Simulation summary

formula	space group	system	functional	E_vac − EF [eV]
Cu3Al4 (11-20)	R-3m, rhombohedral	7.0 Å film	TASK	4.30